Formula  Symmetry  Method  Heat of formation [eV/atom]  experiment
AuAl2  No. 225  optB86b-vdW on r2SCAN geometries  -0.4  formation enthalpy = -30.2 kcal/mol (298 K)